Computed values

HSE06 (relaxed in HSE06) run on peroxo species hosting self-trapped holes (charge state +2) in amorphous In-Ga-Zn-O (cation composition 5:1:6), on atoms within a few Å of an O site at the top of the valence band, originally bonded to Zn at 1.87 Å, Zn at 1.87 Å, Zn at 1.93 Å (remark: a learned potential made the glass; not checked against measurements, and a related check on crystals missed; one site in one model) finished: effective correlation energy U = -0.83 eV
HISS run on O interstitial in amorphous In-Ga-Zn-O (In:Ga:Zn = 1:4:1), at a site where it rests at charge 0 as a peroxide ion, with O bonded to In at 2.17 Å, In at 2.23 Å, and O bonded to Ga at 1.93 Å, Ga at 2.02 Å (remark: a learned potential made the glass; not checked against measurements, and a related check on crystals missed; a single hole may be bound too weakly; one site in one model) finished: effective correlation energy U = -0.63 eV
r2SCAN run on N_O in amorphous In-Ga-Zn-O (In:Ga:Zn = 5:1:3), at an O site originally bonded to Ga at 1.92 Å, Zn at 2.14 Å, In at 2.26 Å, In at 2.28 Å (remark: a learned potential made the glass; not checked against measurements, and a related check on crystals missed; a single hole may be bound too weakly; one site in one model) finished: effective correlation energy U = -0.42 eV
TASK run on oxygen interstitial near the heterointerface of an amorphous SiO2 film on amorphous InGaZnO4, 6.2 Å into the amorphous InGaZnO4 from interface 2, bonded to 1 In + 1 O + 1 Zn at charge +2, bonded to 2 Ga + 1 In + 1 Zn at charge -2 (remark: one site in one model; the defect moves or rebonds away from this site; the same calculation in HSE06 missed its lab check) finished: effective correlation energy U (negative for negative-U behavior), charge state 0 = 0.87 eV
HSE06 run on substitutional nitrogen impurity (N_O) in an amorphous oxide of In and Zn in the atomic ratio 5:1, at an O site originally bonded to Zn at 2.07 Å, In at 2.16 Å, In at 2.19 Å, In at 2.33 Å (remark: a learned potential made the glass; not checked against measurements, and a related check on crystals missed; a single hole may be bound too weakly; one site in one model; includes a lasting rearrangement of the glass) finished: effective correlation energy U = -0.85 eV
HSE06 run on single O2 molecule in an interstitial position in amorphous 1:1 In-Zn oxide, at a site beside a void where it rests at charge 0 as a triplet O2 molecule, with O bonded to In at 2.60 Å, and O bonded to Zn at 2.29 Å, Zn at 2.40 Å (remark: a learned potential made the glass; not checked against measurements, and a related check on crystals missed; one site in one model; includes a lasting rearrangement of the glass) finished: effective correlation energy U = 0.85 eV
HISS run on N occupying the oxygen site in underdense a-InGaZnO4 (ρ = 4.75 g cm⁻³), at an O site originally bonded to Ga at 1.82 Å, In at 2.07 Å, In at 2.17 Å (remark: a learned potential made the glass; not checked against measurements, and a related check on crystals missed; a single hole may be bound too weakly; one site in one model) finished: effective correlation energy U = 1.80 eV
r2SCAN run on N_O in amorphous In-Ga-Zn-O (In:Ga:Zn = 1:1:2), at an O site originally bonded to Ga at 1.86 Å, Ga at 1.88 Å, Zn at 1.99 Å (remark: a learned potential made the glass; not checked against measurements, and a related check on crystals missed; a single hole may be bound too weakly; one site in one model; includes a lasting rearrangement of the glass; the holes would rather be in the valence band) finished: effective correlation energy U = 0.99 eV
HISS run on near-interface hydrogen interstitial in SiO2/Si(001) model 3, 5.6 Å into the amorphous SiO2 from interface 1, bonded to 1 O at charge +1, bonded to 1 Si at charge -1 (remark: one site in one model; a lower state of another sort isn't counted; its depth differs with its charge; the same calculation in HSE06 missed its lab check) finished: effective correlation energy U (negative for negative-U behavior), charge state 0 = -1.05 eV
TASK run on V_O defect in the interface region of a-HfO2 on a-InGa3Zn2O8, 6.3 Å into the amorphous InGa3Zn2O8 from interface 2, at a site bonded to 3 Ga + 1 Zn (remark: one site in one model; a nearby site is lower; a lower state of another sort isn't counted; a lower structure may be missing; the same calculation in HSE06 missed its lab check) finished: effective correlation energy U (negative for negative-U behavior), charge state +1 = -1.22 eV
TASK run on Si vacancy near the interface of SiO2 on the (0001) and (000-1) faces of 4H-SiC, 0.7 Å into the 4H-SiC from interface 1, the Si face, (0001), of 4H-SiC against SiO2, at a site bonded to 3 C + 1 O (remark: one site in one model; not converged with the cell's size; the same calculation in HSE06 missed its lab check) finished: effective correlation energy U (negative for negative-U behavior), charge state -3 = 0.63 eV
TASK run on Si dangling bond (backed by three N) near the interface of SiO2 on Si3N4 (model 2), 2.3 Å into the amorphous Si3N4 from interface 1 (remark: one site in one model; the same calculation in HSE06 missed its lab check) finished: effective correlation energy U (negative for negative-U behavior), charge state 0 = 1.62 eV